Calculated properties

- HfZr3O8 (space group I-42m, #121): PBEsol mixing enthalpy with respect to P42/nmc HfO2 and P42/nmc ZrO2 0.086 meV per atom